DFT results

Formula, Symmetry, Method, Result
LaThP2, No. 123, r²SCAN, "r2SCAN electron-phonon resistivity at 300 K in the lowest-resistivity direction 16.30 uOhm cm; resistivity ratio of the least conductive to the most conductive direction at the r2SCAN level 1.01; phonon-limited resistivity at 77 K from the Ziman formula (r2SCAN) 2.35 uOhm cm; temperature coefficient of resistivity (TCR) due to electron-phonon scattering at 300 K, calculated with r2SCAN 0.37 % per K; Drude relaxation time at 300 K (r2SCAN) 15.9 fs; intraband plasma energy at the r2SCAN level 4.34 eV"
CuNbSe2, P63mc, r²SCAN, volumetric mass density 6.92 g/cm3; signed distance to the hull of all other phases (positive above) 65 meV per atom; atomization energy per atom 4.55 eV per atom